DFT results

a-InGaZnO4 model prepared by cooling at 270 K/ps, O atom (bonded to 1 In, 1 Ga and 1 Zn; 2.79 Å from the defect) at an O vacancy holding one H (charge -1; as H on metal; the missing O was bonded to 2 In and 1 Ga; nearest metals Zn at 1.5 Å, In at 1.9 Å, Zn at 2.1 Å, Zn at 2.6 Å and Ga at 3.0 Å) by LAK on r2SCAN geometries (remark: such values missed their lab check; a learned potential made the glass; metals trap two of the electrons, and in HSE06 such forms are almost never as stable as charge +1; includes a lasting rearrangement of the glass) => nuclear quadrupole coupling constant C_Q of ¹⁷O 5.70 MHz